RPBE//rev-vdW-DF2 gives the reaction CH3OH* → CH3* + OH* on Mo(110) precovered with 2.3 (Cp) per nm² (1.75 nm² cell) an Ea of the reverse step, with the products adsorbed apart as the reference of 2.37 eV.
RPBE//rev-vdW-DF2 predicts that HCOOH* decomposition to CHOH* and O* on the (0001) face of ruthenium carrying 2.5 acetylacetonate groups per square nanometer (1.59 nm² cell, acac: acetylacetonate) has an Ea of the reverse step, with the products adsorbed apart as the reference of 1.31 eV.
RPBE//rev-vdW-DF2 predicts that the bond-breaking step NH₃* → NH₂* + hydrogen adatom on iridium (211) with a preadsorbed NH density of 9.1 nm⁻² (surface cell area 1.09 nm²) (remark: the layer rearranges into a higher form than its reference, and a lower one may exist) has an Ea of the reverse step, with the products adsorbed apart as the reference of 0.84 eV.
RPBE//rev-vdW-DF2 predicts that cleavage of Si₃H₈* into SiH₃SiH₂SiH₂* + H* on a CoSi₂(111) slab terminated by Si and pre-covered by 6.3 CH₂CHCH₂ per nm² (surface cell area 1.12 nm²) (remark: the surface itself rearranges; the layer rearranges into a higher form than its reference, and a lower one may exist; an adsorbed state may be short-lived; the barrier may be too high, as the path starts above the reactants' lowest state; the search may have missed a lower arrangement of the layer; a lower path may have been missed; only an estimate, as no saddle converged; the top lies below the separated reactants or products) has an Ea of the reverse step, with the products adsorbed apart as the reference of -0.23 eV.
RPBE//rev-vdW-DF2 gives the reaction cyclo[CCCHCHCHCH]* → cyclo[CCCCHCHCH]* + H* on Si-terminated tetragonal WSi2(112) precovered with 14.5 Si per nm² (surface cell area 1.24 nm²) (remark: the surface itself rearranges; the layer rearranges into a lower form than its reference; the barrier may be far too high, as the path may not begin at the reactant's lowest pose; the search may have missed a lower arrangement of the layer) an Ea of the reverse step, with the products adsorbed apart as the reference of 2.03 eV.
r2SCAN+rVV10//rev-vdW-DF2 gives the reaction SiH3Cl* → SiH2Cl* + H* on Si-terminated NbSi2(10-12) precovered with 3.9 N(CH3)2 per nm² (1.53 nm² cell) (remark: the same calculation in rev-vdW-DF2 missed its lab check on clean surfaces' barriers; the layer rearranges into a higher form than its reference, and a lower one may exist) an Ea of the reverse step, with the products adsorbed apart as the reference of 1.15 eV.
rev-vdW-DF2 gives SiH₃Cl(a) → SiH₃(a) + Cl(a) on Si-terminated t-MoSi₂(112) predosed to a coverage of 16.9 F atoms/nm² (surface cell area 1.24 nm²) (remark: this method missed its lab check on clean surfaces' barriers; the surface itself rearranges; the layer rearranges into a higher form than its reference, and a lower one may exist; the layer has a lower arrangement that the search missed; may include a further rebuilding of the surface) an Ea of the reverse step, with the products adsorbed apart as the reference of 1.54 eV.